With SevenNet-0 (machine-learned potential), we obtain for a neutral Ga vacancy (site 6 of 6) in Ga6PSb5 (P3m1) (36-atom cell, from the pure elements) a defect formation energy of 1.14 eV.
With r2SCAN+SOC, we obtain for NbSn2 (No. 139) a density of states within about 0.2 eV of the Fermi level of 0.363 states/eV per atom and a mean Fermi velocity of 6.150 10⁵ m/s.
Calculations on a Ru3Pt5(110) slab (No. 123) (film thickness 7.7 Å) with hybrid DFT (HSE06) yield a calculated band gap of 0.00 eV.
With r2SCAN+rVV10, we obtain for Fr2NaAgS2 (C2/m) (remark: doubtful: it includes the strain energy of another functional's geometry) an energy of mixing from FrAgS and FrNaS in the Cmcm structure of -10.91 meV/atom.